Calculated properties

1. Ca3Sn2S7 (P6_3): r2SCAN+rVV10 vibrational free energy (50 K) 37 meV/atom, vibrational free energy (100 K) 33 meV/atom, vibrational free energy (200 K) 16 meV/atom, vibrational free energy (298 K) -10 meV/atom, vibrational free energy (600 K) -135 meV/atom, vibrational free energy (1000 K) -359 meV/atom
2. Ba3MnSn2O9 (P-3m1): r2SCAN+U rms displacement at 298 K (O, c) 0.081 Å, rms displacement at 298 K (O, perpendicular to c) 0.081 Å
3. BaCa2(CO3)2F2 (Cmcm), absolute temperature 300 K: r2SCAN frequency below which heat is carried in 100 nm grains (50%) 64 cm-1, frequency below which heat is carried in 100 nm grains (90%) 263 cm-1
4. ZnGaON (Pmc2_1): r2SCAN largest shear thickness coupling k2 3.8 %, largest clamped film e31f 0.86 C/m², largest harvesting figure 7.3 GPa
5. Cs2LiAsO4 (Cmc2_1), holes: HSE06 + SOC (remark: The holes are so heavy that they may hop rather than move in bands, which the calculation assumes) Seebeck coefficient at 900 K (doping 1e+18 per cm³) 864 μV/K, Seebeck coefficient at 900 K (doping 1e+19 per cm³) 666 μV/K, Seebeck coefficient at 900 K (doping 1e+20 per cm³) 467 μV/K, Seebeck coefficient at 900 K (doping 1e+21 per cm³) 270 μV/K
6. Ca3Fe3SbSi2O14 (P321): r2SCAN+U and HSE06 strongest infrared line 849 cm-1, strongest infrared line's intensity 2720 km/mol, total infrared intensity 17014 km/mol, highest polar longitudinal frequency 1018 cm-1
7. lead thiocyanate (C2/c): r2SCAN+rVV10 rms displacement along one axis at 298 K (Pb) 0.140 Å, rms displacement along one axis at 298 K (C) 0.136 Å, rms displacement along one axis at 298 K (N) 0.152 Å, rms displacement along one axis at 298 K (S) 0.171 Å
8. 4H-ZnS (P63mc): r2SCAN strongest infrared line 274 cm-1, strongest infrared line's intensity 347 km/mol, total infrared intensity 532 km/mol, highest polar longitudinal frequency 343 cm-1; vs measured: ZnS (cubic, F-43m): zone-centre LO phonon = 352 cm⁻¹ (300 K)